HfO₂(1̄11) (monoclinic, hydroxylated, 2.3 terminal OH nm⁻² + 2.3 bridging OH nm⁻²), surface Hf atom (bonded to 6 O and H; 1.6 Å below the adsorbate-free surface's top heavy atom; one of 2 alike) beside intact adsorbed Si2H6, coverage 0.76 per nm² by r²SCAN ΔSCF on r²SCAN+rVV10 geometries (remark: its lab check passed, but had no case like this; less sure for a transition metal in a compound) -> Hf 4f7/2 chemical shift referenced to the substrate's own Hf 4f7/2 line 0.02 eV, Hf 4f7/2 CLS in the initial-state approximation, relative to the substrate peak 0.02 eV, final-state contribution to the Hf 4f7/2 core-level shift relative to the substrate peak 0.00 eV